We ran DFT (PBEsol) on K2CoF2Br2 (#12) and found that its Debye characteristic temperature from elastic data is 217.5 K. We ran DFT (PBEsol) on Cs2MgI2Cl2 (#139) and found that its Debye characteristic temperature from elastic data is 135.9 K.